[r²SCAN+rVV10] Si(100)-(2×1):H (one H on each dimer atom) with 3.4 H per nm² replaced by Br, lateral cell area of 1.18 nm² (remark: from a provisional projection): ⟨ICOHP⟩ of intact Si–Si back bonds, before modification, surface Si sites taking up 1 added Br = -5.35 eV, final-state average ICOHP of the unbroken back bonds to Si of surface Si atoms having 1 added Br neighbors = -5.33 eV